According to r2SCAN on HSE06 geometries, Mg on Hf's site next to S on O's site in monoclinic HfO2 (space group P21/c) (charge -1, spin 1/2, on the O site with 3 Hf at a mean 2.08 Å, about C1 symmetry, nucleus: O with 3 Hf at 2.08 to 2.14 Å, 3.0 Å from the atom with the most spin) (remark: this charge is never the stable one) has a ¹⁷O C$_{Q}$ of 1.53 MHz and a Voronoi spin population of the atom of 0.031 electrons.